Formula	Space group	Functional	Average distance from the Ga site to its 12 nearest neighbors [Å]
Ag9In2Ga	P2/m, #10	DFT-PBEsol	2.873